low-cristobalite SiO2(101) (single-silanol coverage: 4.9 nm⁻²), band of the bend of OH bonded to Ge (the lower in wavenumber of 2 such; one mode per cell) at the reacting site after the step Ge-O-H* + Hf(NMe2)4 → Ge-O-Hf(NMe2)3* + HNMe2 (earlier: GeCl4 binds at O-H and loses Cl as HCl, then H2O replaces the grafted group's Cl with OH, releasing HCl (three times)), in-plane cell area of 1.6 nm² by rev-vdW-DF2 (remark: such values missed their lab check in r2SCAN+rVV10; the product may have lower forms) -> harmonic vibrational frequency 1202 cm-1
amorphous InGaZnO4 with 6.9 OH per nm², band of the Ga-O stretch of O bonded to Ga and Si (mixed with the antisymmetric Si-Cl stretch of Cl bonded to Si; the lower in wavenumber of 2 such; one mode per cell) at the reacting site after the step O-H* + O-Si(SiCl3)Cl2* → (O)2Si(SiCl3)Cl* + HCl (earlier: Si2Cl6 binds at O-H and loses Cl as HCl; SiCl3 = trichlorosilyl), 1.2 nm² cell by r2SCAN+rVV10 (remark: such values missed their lab check in r2SCAN+rVV10; one small patch, and a learned potential made the glass; the product may have lower forms) -> harmonic vibrational frequency 556 cm-1, harmonic frequency with H replaced by D 556 cm-1
H-saturated Si(100)-2×1 (two H per dimer, one on each Si), band of the antisymmetric C-H stretch of CH3 bonded to C (12 modes per cell) at the reacting site after the step Si-H* + Hf(NEt2)4 → Si-Hf(NEt2)3* + HNEt2, in-plane cell area of 1.2 nm² by r2SCAN+rVV10 (remark: the product may have lower forms) -> intensity-weighted band centre (harmonic) 3095 cm-1, anharmonic wavenumber ν̃_anh (Morse approximation) 2966 cm-1, harmonic frequency with H replaced by D 2292 cm-1
GaN, Sc-Be pair (Sc_{Ga}–Be_{i}), charge +2, Cs symmetry, local vibrational mode: the highest of 7, mainly a stretch of N-Be by RPBE at r2SCAN's lattice -> harmonic frequency 904 cm-1